Computed values

compound; space group; theory; calculated VBM–CBM gap [eV]
monoclinic Cs2GeSe3; #12; DD-RSH-CAM with spin-orbit coupling; 3.72